1. A-La2O3, O(i)-Si(La) associate, charge +2, spin 1/2, about Cs symmetry, nucleus: La with 7 O at 2.34 to 2.77 Å, 4.77 Å from the atom with the most spin: PBEsol on HSE06 geometries (remark: the isotropic part lacks core polarization) ¹³⁹La Fermi contact hyperfine coupling 5.91 MHz, b(¹³⁹La) (A∥ = a_iso + 2b) 1.79 MHz
2. α-Al2O3 (R-3c), La(Al)-Hf(Al) associate, charge 0, spin 1/2, about C3 symmetry, nucleus: La with 9 O at 2.16 to 2.98 Å, part of the defect, 3.0 Å from the atom with the most spin: HSE06 (remark: hardly checked against measurements for such a metal; the isotropic part lacks core polarization) ¹³⁹La Fermi contact hyperfine coupling 21.1 MHz, b(¹³⁹La) (A∥ = a_iso + 2b) 5.32 MHz